DFT results

formula; space group; case; method; remark; me* [m₀]
Ba2SiTeSe3; P2_1/m; -; DFT-PBEsol; -; 0.50
WInO4; P-3m1; (10-10) plane strained biaxially by -3%, remaining dimensions unchanged; DFT-PBEsol; -; 1.80
C32H34N2O2Se2; P-1; -; r²SCAN+rVV10; -; 2.65
MgCd2Zn2O5; P1; -; vdW-DF; -; 0.17
PbCO3; Pmmn; -; SCAN; -; 1.57
Zn2PN3; Cmce; -; optPBE-vdW; -; 0.30
hexagonal Y2O3; P-3m1; -; DFT (r2SCAN); -; 0.79
NaO; Cmce; -; WC; -; 0.95
Al3GaGe4Se4; C2/m; -; DFT (LDA); -; 0.12
LaLuAl2O6; P4/mmm; -; hybrid DFT (HSE06); -; 0.45
AlSiO3; P-31m; -; SCAN; doubtful; 2.43
Ti2PtNiSi2; R3m; -; SCAN+rVV10; -; 2.89